DFT results

MgCr3O(PO4)3 in P21/m; r²SCAN+U; electron DOS effective mass 5.3 m_e; effective density of states at the conduction band edge at room temperature 3.1e+20 per cm³; energy separation to the next conduction band of the same spin 0.28 eV; energy distance to the bottom of the conduction band of opposite spin 0.00 eV; hole effective mass 9.2 m_e; effective hole mass for density of states calculations 7.4 m_e